First-principles data

With r2SCAN, we obtain for an O atom (bonded to 2 Ga and 2 Zn; 3.61 Å from the defect) at interstitial H (charge -1; as a hydroxyl; nearest metals Ga at 2.4 Å, Ga at 2.4 Å, Ga at 2.5 Å, In at 2.7 Å and In at 2.9 Å) in amorphous InGaZnO_x (In/Ga/Zn molar ratio 1/4/1) (remark: such values missed their lab check; a learned potential made the glass; metals trap two of the electrons, and in HSE06 such forms are almost never as stable as charge +1; includes a lasting rearrangement of the glass) a C_Q(¹⁷O) of 2.75 MHz and a η (EFG) of 0.62.
With r2SCAN+rVV10, we obtain for the etch step (*Si)SiHCl2 → *SiH + SiCl2(g) (SiCl2 leaving) on slab of Si(111) whose top-layer atoms are each capped with one H (1.15 nm² surface cell) a Δμ<sub>z</sub> per cell (TS − initial surface, z pointing out of the surface) of -0.09 e Å, a partial atomic charge (Hirshfeld) of the reacting H in the transition structure of -0.06 e and a Δμ per cell along the outward normal (final minus initial surface, any gaseous product removed) of 0.16 e Å.